SnPt₂S₂Te₃Se, freestanding sheet, +1.2% uniaxial strain along a shortest lattice vector
functional: vdW-DF-cx
remark: doubtful
ionization potential (IP): 5.4 eV

HfZrSiGeO8 (space group I-4m2)
functional: PBE
lattice parameter along the a axis: 6.714 angstrom
lattice constant c: 6.164 angstrom
theoretical density: 5.957 g/cc
average nearest-neighbor distance ⟨d_NN⟩: 1.775 angstrom
shortest bond length from O to its first coordination sphere: 1.647 angstrom
d_max from O to its first coordination shell: 1.755 angstrom